First-principles data

We ran HSE06 on a Mo-for-Al substitution (Mo<sub>Al</sub>) in alpha-alumina (charge +1, spin 1, about C1 symmetry, nucleus: Al with 6 O at 1.85 to 1.97 Å, 3.27 Å from the atom with the most spin) (remark: the isotropic part lacks core polarization) and found that its ²⁷Al principal hyperfine constant A<sub>ii</sub> (smallest in magnitude) is 5.76 MHz, its aluminum-27 A-tensor principal value ranked second by magnitude is 5.97 MHz and its largest-magnitude principal value of the ²⁷Al hyperfine tensor is 8.28 MHz.

We ran HSE06 on the Be–Ge complex (Be<sub>Al</sub>–Ge<sub>Al</sub>) in aluminum nitride (charge -1, spin 1/2, about Cs symmetry, nucleus: Al with 4 N at 1.89 to 1.91 Å, 2.94 Å from the atom with the most spin, mean of 2 alike, the higher in isotropic coupling's size of 2 such) (remark: this charge is never the stable one; the isotropic part lacks core polarization) and found that its ²⁷Al principal hyperfine constant A<sub>ii</sub> (smallest in magnitude) is -6.10 MHz, its aluminum-27 A-tensor principal value ranked second by magnitude is -11.6 MHz and its largest-magnitude principal value of the ²⁷Al hyperfine tensor is -11.7 MHz.